First-principles data

Within r2SCAN + T-matrix and Boltzmann transport, Sn on C's site in 3C-SiC [F-43m] (neutral, 1e20 defects/cm³) (remark: this method missed its lab check) is found to have a ⟨τph-def⁻¹⟩ at 2 THz (mass difference only) of 1.2 ns⁻¹, a ⟨τph-def⁻¹⟩ at 3 THz (mass difference only) of 10 ns⁻¹, a ⟨τph-def⁻¹⟩ at 4 THz (mass difference only) of 79 ns⁻¹, a ⟨τph-def⁻¹⟩ at 6 THz (mass difference only) of 300 ns⁻¹, a ⟨τph-def⁻¹⟩ at 8 THz (mass difference only) of 83 ns⁻¹ and a ⟨τph-def⁻¹⟩ at 12 THz (mass difference only) of 73 ns⁻¹.
Nb on Ge's site in zinc-blende GeSi [F-43m] (ordered model, charge +1, Nb relaxed off the site, no free-carrier scattering, 1e20 defects/cm³) was studied in HSE06 (partly with r2SCAN force constants) + T-matrix and Boltzmann transport (remark: the same calculation in r2SCAN missed its lab check on dopants that give free carriers; from a small supercell, whose images affect the defect strongly; the real, disordered material conducts heat much less well), where its ⟨τph-def⁻¹⟩ at 0.5 THz (mass difference only) equals 0.00075 ns⁻¹, its ⟨τph-def⁻¹⟩ at 1 THz (mass difference only) equals 0.013 ns⁻¹, its ⟨τph-def⁻¹⟩ at 1.5 THz (mass difference only) equals 0.084 ns⁻¹, its ⟨τph-def⁻¹⟩ at 2 THz (mass difference only) equals 0.42 ns⁻¹, its ⟨τph-def⁻¹⟩ at 3 THz (mass difference only) equals 6.7 ns⁻¹ and its ⟨τph-def⁻¹⟩ at 4 THz (mass difference only) equals 5.6 ns⁻¹.
A Li substitutional on Ga in β-Ga2O3 [C2/m] (Ga tetrahedral site, q = -2, defect density 1e20 cm⁻³, without phonon–carrier scattering) was studied in HSE06 (partly with r2SCAN force constants) + T-matrix and Boltzmann transport (remark: the same calculation in r2SCAN missed its lab check on dopants that give free carriers; the change in the bonds probably reaches beyond the atoms calculated; the longest shear waves are probably too slow), where its ⟨τph-def⁻¹⟩ at 1 THz (mass difference only) equals 0.059 ns⁻¹.
Within PBEsol (partly with r2SCAN force constants) + T-matrix and Boltzmann transport, a Cl substitutional on N in c-BN (defects of charge +2 at 1 × 10²⁰ cm⁻³, no scattering by free electrons or holes) (remark: the same calculation in r2SCAN missed its lab check on dopants that give free carriers; from a small supercell, whose images affect the defect strongly) is found to have a ⟨τph-def⁻¹⟩ at 3 THz (mass difference only) of 0.073 ns⁻¹, a ⟨τph-def⁻¹⟩ at 4 THz (mass difference only) of 0.25 ns⁻¹, a ⟨τph-def⁻¹⟩ at 6 THz (mass difference only) of 1.6 ns⁻¹, a ⟨τph-def⁻¹⟩ at 8 THz (mass difference only) of 7.8 ns⁻¹, a ⟨τph-def⁻¹⟩ at 12 THz (mass difference only) of 110 ns⁻¹ and a ⟨τph-def⁻¹⟩ at 16 THz (mass difference only) of 77 ns⁻¹.
Within PBEsol (partly with r2SCAN force constants) + T-matrix and Boltzmann transport, a H substitutional on P in indium phosphide (InP) (q = 0, H displaced into an interstitial–vacancy-like geometry, n_def = 1 × 10²⁰ cm⁻³) (remark: the same calculation in r2SCAN missed its lab check) is found to have a ⟨τph-def⁻¹⟩ at 0.5 THz (mass difference only) of 0.0039 ns⁻¹, a ⟨τph-def⁻¹⟩ at 1 THz (mass difference only) of 0.078 ns⁻¹, a ⟨τph-def⁻¹⟩ at 1.5 THz (mass difference only) of 0.73 ns⁻¹, a ⟨τph-def⁻¹⟩ at 2 THz (mass difference only) of 3.3 ns⁻¹ and a ⟨τph-def⁻¹⟩ at 3 THz (mass difference only) of 0.54 ns⁻¹.
Au on Zn's site in wurtzite ZnO [P63mc] (charge -1, Au relaxed off the site, no free-carrier scattering, 1e20 defects/cm³) was studied in PBEsol (partly with r2SCAN force constants) + T-matrix and Boltzmann transport (remark: the same calculation in r2SCAN missed its lab check on dopants that give free carriers; the longest shear waves are probably too slow), where its ⟨τph-def⁻¹⟩ at 0.5 THz (mass difference only) equals 0.056 ns⁻¹ and its ⟨τph-def⁻¹⟩ at 1 THz (mass difference only) equals 1.2 ns⁻¹.
H on C's site in C [Fd-3m] (charge -1, 2 unpaired electrons, H relaxed off the site, no free-carrier scattering, 1e20 defects/cm³) was studied in r2SCAN + T-matrix and Boltzmann transport (remark: this method missed its lab check on dopants that give free carriers; leaves out scattering by the defect's spin or reorientation), where its ⟨τph-def⁻¹⟩ at 4 THz (mass difference only) equals 0.034 ns⁻¹, its ⟨τph-def⁻¹⟩ at 6 THz (mass difference only) equals 0.17 ns⁻¹, its ⟨τph-def⁻¹⟩ at 8 THz (mass difference only) equals 0.51 ns⁻¹, its ⟨τph-def⁻¹⟩ at 12 THz (mass difference only) equals 2.4 ns⁻¹, its ⟨τph-def⁻¹⟩ at 16 THz (mass difference only) equals 8.1 ns⁻¹ and its ⟨τph-def⁻¹⟩ at 24 THz (mass difference only) equals 37 ns⁻¹.
Co on a lattice site in Si (defects of charge +1 at 1 × 10²⁰ cm⁻³, no scattering by free electrons or holes) was studied in PBEsol (partly with r2SCAN force constants) + T-matrix and Boltzmann transport (remark: the same calculation in r2SCAN missed its lab check on dopants that give free carriers; from a small supercell, whose images affect the defect strongly; sensitive to a small gap between the defect's levels), where its ⟨τph-def⁻¹⟩ at 1 THz (mass difference only) equals 0.042 ns⁻¹, its ⟨τph-def⁻¹⟩ at 1.5 THz (mass difference only) equals 0.25 ns⁻¹, its ⟨τph-def⁻¹⟩ at 2 THz (mass difference only) equals 1.1 ns⁻¹, its ⟨τph-def⁻¹⟩ at 3 THz (mass difference only) equals 27 ns⁻¹, its ⟨τph-def⁻¹⟩ at 4 THz (mass difference only) equals 40 ns⁻¹ and its ⟨τph-def⁻¹⟩ at 6 THz (mass difference only) equals 24 ns⁻¹.
A P substitutional on O in magnesium oxide (MgO) (uncharged, spin moment 1 μB per defect, 1e20 defects per cm³) was studied in PBEsol (partly with r2SCAN force constants) + T-matrix and Boltzmann transport (remark: the same calculation in r2SCAN missed its lab check; leaves out scattering by the defect's spin or reorientation; the change in the bonds probably reaches beyond the atoms calculated; sensitive to a small gap between the defect's levels), where its ⟨τph-def⁻¹⟩ at 2 THz (mass difference only) equals 0.037 ns⁻¹, its ⟨τph-def⁻¹⟩ at 3 THz (mass difference only) equals 0.20 ns⁻¹, its ⟨τph-def⁻¹⟩ at 4 THz (mass difference only) equals 0.67 ns⁻¹, its ⟨τph-def⁻¹⟩ at 6 THz (mass difference only) equals 4.4 ns⁻¹, its ⟨τph-def⁻¹⟩ at 8 THz (mass difference only) equals 10 ns⁻¹ and its ⟨τph-def⁻¹⟩ at 12 THz (mass difference only) equals 20 ns⁻¹.
Within PBEsol (partly with r2SCAN force constants) + T-matrix and Boltzmann transport, Se on O's site in bixbyite In2O3 [Ia-3] (neutral, 1e20 defects/cm³) (remark: the same calculation in r2SCAN missed its lab check) is found to have a ⟨τph-def⁻¹⟩ at 0.5 THz (mass difference only) of 0.0052 ns⁻¹, a ⟨τph-def⁻¹⟩ at 1 THz (mass difference only) of 0.085 ns⁻¹, a ⟨τph-def⁻¹⟩ at 1.5 THz (mass difference only) of 0.47 ns⁻¹, a ⟨τph-def⁻¹⟩ at 2 THz (mass difference only) of 1.8 ns⁻¹, a ⟨τph-def⁻¹⟩ at 3 THz (mass difference only) of 6.5 ns⁻¹ and a ⟨τph-def⁻¹⟩ at 4 THz (mass difference only) of 11 ns⁻¹.
A Hf substitutional on Al in α-Al2O3 (defects of charge +1 at 1 × 10²⁰ cm⁻³, no scattering by free electrons or holes) was studied in HSE06 (partly with r2SCAN force constants) + T-matrix and Boltzmann transport (remark: the same calculation in r2SCAN missed its lab check on dopants that give free carriers), where its ⟨τph-def⁻¹⟩ at 2 THz (mass difference only) equals 4.0 ns⁻¹, its ⟨τph-def⁻¹⟩ at 3 THz (mass difference only) equals 62 ns⁻¹, its ⟨τph-def⁻¹⟩ at 4 THz (mass difference only) equals 550 ns⁻¹, its ⟨τph-def⁻¹⟩ at 6 THz (mass difference only) equals 85 ns⁻¹, its ⟨τph-def⁻¹⟩ at 8 THz (mass difference only) equals 69 ns⁻¹ and its ⟨τph-def⁻¹⟩ at 12 THz (mass difference only) equals 42 ns⁻¹.
Within HSE06 (partly with r2SCAN force constants) + T-matrix and Boltzmann transport, a Ti substitutional on Al in aluminum arsenide (AlAs) (defects of charge +1 at 1 × 10²⁰ cm⁻³, no scattering by free electrons or holes) (remark: the same calculation in r2SCAN missed its lab check on dopants that give free carriers) is found to have a ⟨τph-def⁻¹⟩ at 0.5 THz (mass difference only) of 0.0012 ns⁻¹, a ⟨τph-def⁻¹⟩ at 1 THz (mass difference only) of 0.023 ns⁻¹, a ⟨τph-def⁻¹⟩ at 1.5 THz (mass difference only) of 0.16 ns⁻¹, a ⟨τph-def⁻¹⟩ at 2 THz (mass difference only) of 0.84 ns⁻¹, a ⟨τph-def⁻¹⟩ at 3 THz (mass difference only) of 7.1 ns⁻¹ and a ⟨τph-def⁻¹⟩ at 4 THz (mass difference only) of 4.6 ns⁻¹.
Within HSE06 (partly with r2SCAN force constants) + T-matrix and Boltzmann transport, a Hf substitutional on B in c-BP (1E20 defects/cm3 of charge +1, Hf relaxes away from the ideal site, phonon scattering by carriers not included) (remark: the same calculation in r2SCAN missed its lab check on dopants that give free carriers; from a small supercell, whose images affect the defect strongly) is found to have a ⟨τph-def⁻¹⟩ at 1.5 THz (mass difference only) of 1.4 ns⁻¹, a ⟨τph-def⁻¹⟩ at 2 THz (mass difference only) of 5.9 ns⁻¹, a ⟨τph-def⁻¹⟩ at 3 THz (mass difference only) of 120 ns⁻¹, a ⟨τph-def⁻¹⟩ at 4 THz (mass difference only) of 730 ns⁻¹, a ⟨τph-def⁻¹⟩ at 6 THz (mass difference only) of 81 ns⁻¹ and a ⟨τph-def⁻¹⟩ at 8 THz (mass difference only) of 71 ns⁻¹.